DFT results

We ran PBEsol on Sn₂SiSe₄ in Cm and found that its formation energy is -0.36 eV per atom.
When Rb₂CaCl₂I₂(100) surface in I4/mmm (13.3-Å-thick slab) is calculated with PBEsol, the electron affinity is 1.67 eV.
We ran PBEsol+DMFT on N substituting for O in anti-CdI2-type Ti2O in P-3m1 (25% N) and found that its largest lasting moment of a d shell in the paramagnet is 0.076 μB and its largest instantaneous moment of a d shell is 1.582 μB.
When Au on the Cu site in intermetallic NbPtCu₄ in F4̄3m (substitution level 1/16) is calculated with r²SCAN, the lattice constant a is 6.810 Å, the mean distance from the doped site to its 6 nearest neighbours is 2.487 Å and the change in volume per atom is 2.420 %.
When AcOBr in P4/nmm is calculated with PBEsol, the lattice constant a is 4.262 Å and the lattice constant c is 7.432 Å. Experimentally, it has a = 4.27, c = 7.4 Å (PbFCl type, X-ray diffraction).
When Y2InSn2 in P4/mbm is calculated with PBEsol, the density of states within about 0.4 eV of the Fermi level is 0.485 states/eV per atom.
When the (112̄0) facet of scandium tantalum oxide (Sc₆TaO₁₂) in R3̄ (9.2-Å-thick slab) is calculated with PBEsol, the ionization energy is 5.31 eV.
When Hf₄Zr₃Ti₃CuRh in R3m is calculated with WC (remark: doubtful: it includes the strain energy of another functional's geometry), the formation energy is -0.09 eV per atom.
We ran HSE06 on La3AgO6 in P2/m and found that its volume is 15.4 Å³ per atom.
When TiBr₂Cl in Ama2 is calculated with optPBE-vdW, the magnetic moment is 0.04 μB per atom.
We ran GFN1-xTB (tight binding) on a neutral Se vacancy (site 2 of 4) in NbWMo2Se8 in Imm2 (24-atom cell) (remark: doubtful: the cell's symmetry or starting geometry may have kept it from a lower structure) and found that its density of states within about 0.4 eV of the Fermi level is 0.472 states/eV per atom.
We ran BEEF-vdW on ordered In₀.₂Ga₀.₈As₀.₂Sb₀.₈ in R3m (remark: doubtful: it includes the strain energy of another functional's geometry) and found that its formation energy is -0.14 eV per atom.